First-principles data

Q: What does r2SCAN give for an O atom (bonded to 1 In, 1 Ga and 1 Zn; to 1 In, 1 Ga and 2 Zn without the defect; 2.33 Å from the defect) at an O vacancy with one H 2.3 Å away (charge -1; as H on metal; the missing O was bonded to 3 In and 1 Ga; the metals nearest to the vacant site are In at 1.9 Å, In at 1.9 Å, Ga at 2.1 Å, In at 2.6 Å and Ga at 3.6 Å) in InGaZnO4 (amorphous) (remark: such values missed their lab check; a learned potential made the glass; it may ionize in a larger cell; metals trap two of the electrons, and in HSE06 such forms are almost never as stable as charge +1)?
A: The oxygen-17 quadrupolar coupling C_Q is 4.40 MHz and the quadrupole asymmetry parameter η is 0.41.

Q: What does LAK on r²SCAN geometries give for an O atom (bonded to 1 Ga and 2 Zn; 3.85 Å from the defect) at interstitial H (charge +1; as a hydroxyl; nearest metals Ga at 2.4 Å, Zn at 2.6 Å, Ga at 3.2 Å, Zn at 3.4 Å and Zn at 3.6 Å) in amorphous GaZnO_x (Ga/Zn = 1/1) (remark: such values missed their lab check; a learned potential made the glass; includes a lasting rearrangement of the glass)?
A: The oxygen-17 quadrupolar coupling C_Q is 4.56 MHz.